HexSH adsorbed on amorphous Si2N2O with 1.7 NH2, 3.4 OH and 3.4 NH per nm², coverage 0.85 per nm², intact by rev-vdW-DF2//r2SCAN+rVV10 (remark: not checked against measurements; one small patch, and a learned potential made the glass; the surface is metastable, as it has a lower form) -> adsorption energy (negative if bound) -0.74 eV
amorphous InGaZnO4 (a-InGaZnO4), O atom (of a hydroxyl; neighbours Ga at 1.86 Å (which has 4 O), Zn at 2.04 Å (4 O), Zn at 2.48 Å (5 O); H at 0.985 Å; 0.99 Å from the defect) at interstitial H (charge +1; as a hydroxyl; nearest metals Zn at 2.3 Å, Ga at 2.5 Å, Zn at 2.6 Å, Ga at 2.7 Å and Zn at 3.4 Å) by r²SCAN (remark: such values missed their lab check; a learned potential made the glass; the sign means little, as η is near 1) -> oxygen-17 quadrupolar coupling C_Q 5.48 MHz, asymmetry parameter η of the electric field gradient tensor 0.98
4H-BaTiO3, vanishing stress tensor by r2SCAN+rVV10 (remark: not checked against measurements; the 4H hexagonal cell's phonons weren't tested) -> energy with the perovskite phase taken as zero 182.6 meV per formula unit
gas-phase dissociative electron attachment e⁻ + Mg(NH2)(OiPr) → Mg(OiPr)⁻ + NH2 by CCSD(T)//ωB97X-D3(BJ) (remark: not checked against measurements) -> thermochemical onset at 0 K 2.31 eV
La-doped monoclinic HfO2 (P21/c) with 6.25% of cation sites doped, charge-compensating O vacancies on 1.56% of O sites and uncompensated O vacancies on a further 3.12%, cell and ions relaxed to zero stress, single Hf30La2O61 SQS cell by r2SCAN+rVV10 -> density 9.938 g/cm^3, effective polar phonon frequency 334 cm^-1
gas-phase reaction BCl2(OEt) → BCl2(OH) + C2H4 by ωB97M(2)//PBE0-D3(BJ) (remark: not checked against measurements) -> ΔH^‡(298 K), single step 253.0 kJ/mol
beta-Si3N4 (P63/m), Ti on Si's site, net spin 1 μB at charge -1 and 2 μB at charge -2 by r²SCAN (remark: such barriers missed their lab check, and real ones can be far lower) -> classical electron-capture energy barrier from the crossing of the configuration-coordinate curves, initial charge -1 0.07 eV, Marcus barrier for conduction-band electron capture by the -1 charge state 0.07 eV
ZnO (wurtzite), Mg content 25% of cation sites, zero pressure, single Zn36Mg12O48 SQS realization, uniform (no nucleation or domain walls) switching through the layered hexagonal structure by LDA (remark: the same calculation in r2SCAN+rVV10 missed its lab check; real films switch at far lower fields) -> intrinsic coercive field from the maximum slope of the switching path, forward 14.5 MV/cm, intrinsic coercive field for backward switching, from the steepest slope of the energy path 14.6 MV/cm
otherwise H-covered Si(001)-2×1, band of the rock of CH3 bonded to Ge (2 modes per cell) at the reacting site after the step SiH3CH3(g) → SiH3* + CH3* (at neighbouring atoms of two dimers in one row (bare Ge and bare Ge)), 2.4 nm² cell by GGA-PBEsol (remark: not checked against measurements; the product may have lower forms) -> IR band intensity per simulation cell (electric field along the surface normal) 0.7 km/mol
PdSe (P4_2/m, No. 84), r2SCAN lattice parameters and atomic positions by LAK + Boltzmann transport with a constant relaxation time (remark: the same calculation in r2SCAN missed its lab check on Hall coefficients for a constant mean free path; its Fermi surface is small, so slight doping could change this greatly; it has a gap, or nearly one, in some functional, so may be no metal) -> ordinary Hall coefficient R0 at 295 K in a weak field parallel to a (negative for electron-like carriers) -1820 ×10⁻¹⁰ m³/C, ordinary weak-field Hall coefficient at 295 K with the field along the c axis (negative for electron-like carriers) -2000 ×10⁻¹⁰ m³/C, ordinary Hall effect (OHE) coefficient averaged over orientations at 295 K (weak field, negative for electrons) -1880 ×10⁻¹⁰ m³/C
a-In–Ga–Zn–O with cation ratio In:Ga:Zn = 2:1:2, O atom (bonded to 1 In, 1 Ga and 1 Zn; 1.82 Å from the defect) at interstitial H (charge +1; as a hydroxyl; nearest metals In at 2.5 Å, Zn at 2.7 Å, In at 2.8 Å, Ga at 2.9 Å and In at 3.1 Å) by r²SCAN (remark: such values missed their lab check; a learned potential made the glass) -> oxygen-17 quadrupolar coupling C_Q 3.64 MHz, asymmetry parameter η of the electric field gradient tensor 0.72
the aqueous cleavage of the Si-Si bond of Si(OH)3-SiH3 (a cluster model of silicon) by water, 4 further explicit waters, in pure water, an alternative to the lowest path found, associative path by LC-ωPBE-D3(BJ)/SMD//B3LYP-D4 (remark: this method missed its lab check) -> effective activation Gibbs energy at 25 °C (maximum rise above the lowest preceding minimum, reactants included) 110.2 kJ/mol
HfO2 in the polar orthorhombic Pca2_1 structure doped with Si at 6.25% of cation sites and containing uncompensated O vacancies at 3.12% of O sites, cell and ions relaxed to zero stress, single Hf30Si2O62 SQS cell by LDA (remark: not checked against measurements) -> calculated bandgap (counting any defect levels) 1.12 eV
single W atom on unsupported 1H-phase TaS2 monolayer with one Ta atom removed, at the site where it adsorbs by rev-vdW-DF2 (remark: the same calculation in r2SCAN+rVV10 missed its lab check) -> out-of-plane distance from the center plane of the sheet 0.00 Å
180° DW on (11-20) in wurtzite-type Al0.667Mg0.167Ti0.167N, armchair inversion domain wall, one random 240-site supercell by HSE06 on r2SCAN+rVV10 geometries (remark: not checked against measurements) -> domain-wall energy 240 mJ/m², mean DW migration barrier, planar wall, per step 157 mJ/m²
neutral Br atom interacting with a neutral Rb atom in vacuum, lowest state found, E_int/Vnn, with Vnn the nuclear repulsion energy by scalar-relativistic r2SCAN (remark: not checked against measurements) -> screening function at an interatomic distance of 0.3 Å 0.133, screening function at an interatomic distance of 0.35 Å 0.105, screening function at an interatomic distance of 0.4 Å 0.0834, screening function at an interatomic distance of 0.45 Å 0.0672, screening function at an interatomic distance of 0.5 Å 0.0555, screening function at an interatomic distance of 0.6 Å 0.0366
gaseous C2H5, name: ethyl radical by r2SCAN-D4//ωB97X-D3(BJ) -> adiabatic ionization energy (AIE) 8.29 eV
hcp Ru(10-10) with one adsorbed S atom per cell, cut with its top layer 0.78 Å above the next, 92 Å² surface cell by PBEsol + Boltzmann transport (remark: the same calculation in r2SCAN missed its lab check) -> complement of the specularity parameter, 1 - p (0 for specular scattering) 0.636, surface-scattering contribution to the resistivity–thickness product per surface, thick-film limit, averaged over current directions 4.31 μΩ cm nm, (ρ_film − ρ0)·t/2 for a thick film with two identical surfaces, j ∥ [1-210] 5.33 μΩ cm nm, (ρ_film − ρ0)·t/2 for a thick film with two identical surfaces, j ∥ [0001] 3.29 μΩ cm nm, σd (diffuse scattering, per defect) 17.7 Å², rise in ρd above the clean-surface value, normalised to one defect per nm² 1.20 μΩ cm nm
tetragonal SnO2 (P42/mnm) with 4.17% of the Sn atoms replaced by Zr (1.1×10²¹ cm⁻³), periodic array of neutral dopants, at the undoped r2SCAN lattice, site symmetry mmm by r²SCAN (remark: not checked against measurements) -> mean NN distance dNN of Zr 2.092 Å, shortest distance from Zr to an atom in its first coordination shell 2.087 Å, longest first-neighbour distance around the zirconium atom 2.094 Å, Zr off-center displacement 0.00 Å, average distance from the original host atom to its nearest neighbors before substitution 2.064 Å
tetragonal (P42/nmc) HfO2 doped with 3.12 at.% Te (cation basis), cell and ions relaxed to zero stress, single Hf31TeO64 SQS cell by r2SCAN+rVV10 (remark: the tetragonal cell is distorted, and is tetragonal only on average; the atoms moved further after the cell was relaxed, which leaves some stress) -> density 10.418 g/cm^3
a-In–Ga–Zn–O with cation ratio In:Ga:Zn = 1:1:2, O atom (neighbours Ga at 1.80 Å (which has 4 O), Zn at 1.91 Å (4 O), Zn at 1.95 Å (4 O)), quenched structure 4, no defects, broadening of 1 eV, energy axis shifted so the ZnO peak matches experiment by LAK with a full core hole on r2SCAN geometries (remark: such values missed their lab check; a learned potential made the glass) -> O K-edge absorption onset at a cross section of 0.25 Mb 532.20 eV, intensity-weighted mean energy of the O K-edge absorption (528–548 eV) 538.52 eV, energy position of peak 1 of 2 in the O K-edge X-ray absorption near-edge structure 534.5 eV, O K-edge XAS peak position (peak 2 of 2) 540.9 eV
Pca2₁ HfO2, (111) orientation, -1% biaxial strain, uniform P reversal, polar ↔ spacer layer exchange by GGA-PBEsol (remark: not checked against measurements) -> Ps = ΔP/2 along the c axis 56.4 μC/cm²
HfZrO4 (P-1, No. 2), Si replacing O, ordered alloy, 2i site coordinated by 1 Hf, 2 Zr and 1 O, mean distance 2.20 Å by DD-RSH-CAM (remark: an unsure finite-size correction) -> (6+/4+) CTL above the VBM 3.42 eV, (6+/4+) CTL below the CBM 3.10 eV
neutral Mn atom interacting with a neutral Kr atom in vacuum, in the lowest electronic state located by scalar-relativistic r2SCAN -> energy of the next electron configuration found above the lowest at 0.3 Å separation 0.37 eV, energy of the next electron configuration found above the lowest at 0.35 Å separation 0.18 eV, energy of the next electron configuration found above the lowest at 0.4 Å separation 0.07 eV, energy of the next electron configuration found above the lowest at 0.45 Å separation 0.37 eV, energy of the next electron configuration found above the lowest at 0.5 Å separation 0.62 eV, energy of the next electron configuration found above the lowest at 0.9 Å separation 0.48 eV